Calculated properties

When trigonal lead zinc iodide (Pb₂ZnI₆) [P3̄1m] (lattice parameters set to Pb₂CdI₆ values) is calculated with GW (G₀W₀@r2SCAN), the calculated min. direct gap is 3.611 eV. When K2NiF4-type F₄MgRb₂ [I4/mmm] is calculated with PBEsol, the calculated min. direct gap is 6.554 eV. When tetragonal GeSi₃Sn₂ [I4̄m2] (ε_biax = +3% in the (001) plane, all other strains zero) is calculated with B3LYP, the calculated min. direct gap is 0.715 eV. We ran r2SCAN+rVV10 on orthorhombic indium gallium telluride (InGaTe₃) [Cmc2₁] (uniaxial [100] strain of +1.5%) and found that its calculated min. direct gap is 0.890 eV. We ran LDA on rhombohedral aluminum monotelluride [R3̄m] (initially C2/m) and found that its calculated min. direct gap is 1.307 eV. We ran HISS on monoclinic lanthanum indium bismuth telluride (LaIn₂BiTe₄) [P2/m] and found that its calculated min. direct gap is 1.024 eV. We ran B1WC on monoclinic S₃SeSn₂Zn₂ [Cm] and found that its calculated min. direct gap is 2.054 eV. We ran DD-RSH-CAM on trigonal CHf₂N₄ [P3̄m1] and found that its calculated min. direct gap is 4.240 eV. We ran HSE06 on hexagonal zinc molybdenum nitride (ZnMoN₂) [P6₃mc] (+2% biaxial strain parallel to (101̄0)) (remark: doubtful) and found that its calculated min. direct gap is 1.817 eV. When cubic gallium vanadate [F4̄3m] is calculated with LDA+U, the calculated min. direct gap is 3.908 eV. We ran AM05 on tetragonal OSe₄Sr₅ [I4/mmm] (pressurized to 1 GPa) and found that its calculated min. direct gap is 1.845 eV. When tetragonal beryllium cadmium telluride (BeCd₃Te₄) [I4̄2m] is calculated with evGW@r2SCAN, the calculated min. direct gap is 2.341 eV.